With optPBE-vdW, we obtain for elemental bismuth-IV an average DOS within approximately ±0.2 eV of the Fermi level of 0.553 states/eV per atom.

Calculations on indium(II) selenide (I4/mmm, No. 139) (+1% biaxial strain parallel to (001)) with DFT (LDA) yield an average DOS within approximately ±0.2 eV of the Fermi level of 0.147 states/eV per atom, an E<sub>strain</sub> of 1.793 meV/atom and an average in-plane normal stress (+ tensile, − compressive) of 1.308 GPa.

With TPSS, we obtain for W<sub>2</sub>Si<sub>3</sub>C<sub>5</sub> (Imm2, No. 44) an average DOS within approximately ±0.2 eV of the Fermi level of 0.409 states/eV per atom.

Calculations on Zr<sub>2</sub>NbCo<sub>2</sub> (Immm, No. 71) with DFT-HSE06 yield an average DOS within approximately ±0.2 eV of the Fermi level of 0.599 states/eV per atom, a Voigt–Reuss–Hill shear modulus of 45.37 GPa, a Young's modulus (Voigt–Reuss–Hill average) of 124.6 GPa, a ν (Hill average) of 0.373, an isotropic aggregate V<sub>P</sub> of 5.345 km/s and an aggregate shear-wave velocity V<sub>S</sub> of 2.404 km/s.